## orthorhombic Na1 O4 Pb1 Sc1 [Pmc2$_1$]
the RPA on the volume (on PBEsol's orbitals) results
RPA equilibrium volume: 12.74 Å3/atom

## monoclinic Al1 Be1 H5 [P2$_1$]
HSE results
calculated min. direct gap: 4.78 eV